First-principles data

1. Ga2Te4Se (C2/m, monoclinic): r2SCAN+D3(BJ) enthalpy of formation -0.26 eV/atom
2. Pt3Ni (Pmmm): PBEsol average DOS within approximately ±0.2 eV of the Fermi level 1.798 states/eV per atom, avg. Fermi velocity vF 2.744 10⁵ m/s, spin polarisation in the vicinity of the Fermi level -22.46 %, maximum local spin moment 0.575 μB
3. FeSb2O6 (P42/mnm), (100) surface, 7.0 Å film: LDA (remark: doubtful) spin polarisation in the vicinity of the Fermi level -61.09 %
4. Mg5AgSn4 (1 1 0) surface (P4/mmm, tetragonal), 9.4 Å film: PBEsol theoretical Eg 0.00 eV
5. FrNaLiP (Pmn21): r2SCAN (remark: doubtful) orientationally averaged effective hole mass (harmonic average) 1.035 m0
6. TaNb3Ir5 (Imm2): HSE06 enthalpy of formation -0.68 eV/atom
7. hexagonal Ni3Sn (10-10) surface, 13.6 Å film: HSE06 average DOS within approximately ±0.2 eV of the Fermi level 0.432 states/eV per atom
8. HfFeIn5 (Pmmm, orthorhombic), neutral Hf_Fe center, 28-atom cell, from the pure elements: PBEsol E_form 1.09 eV
9. BaYCo4P4 (P4/mmm, tetragonal), neutral v_Y center, 40-atom cell: r2SCAN (remark: doubtful: the cells may be in different spin or electronic states, so their differences needn't come from the stated change) average DOS within approximately ±0.4 eV of the Fermi level 0.554 states/eV per atom
10. Au7In6Sb2 (0001) surface (P-3m1, trigonal), 18.7 Å film: HSE06 (remark: doubtful) electron work function 3.86 eV
11. Ca4Zn3In (Fmmm, orthorhombic): WC average DOS within approximately ±0.4 eV of the Fermi level 0.586 states/eV per atom
12. Y2PtCu4Ga3 (P-4m2, tetragonal), La_Y center, 1 in 8: r2SCAN (remark: doubtful: the cells may differ in a second way, such as a distortion that only some of them made, so their differences needn't come from the stated change) substitution energy E_sub 0.15 eV
13. Mg3MnN3 (P3), neutral Mn vacancy, 42-atom cell: N12-SX (remark: doubtful) theoretical widest band gap in the vicinity of the Fermi level 1.273 eV
14. CaGe2O5 (Pbam, orthorhombic), Au_Ca center, 1 in 4: r2SCAN substitution energy E_sub 9.17 eV
15. InGa6As7 (Imm2, orthorhombic), Ge_Ga center (site 2 of 3), 1 in 12: r2SCAN (remark: doubtful) substitution energy E_sub 1.57 eV
16. ScPd4Ga2Al (R-3m): PET-OMat-S (machine-learned potential) Voigt–Reuss–Hill shear modulus 35.11 GPa, E_VRH 96.54 GPa, C11 197.5 GPa, C12 109.8 GPa, C13 93.26 GPa, C33 175.4 GPa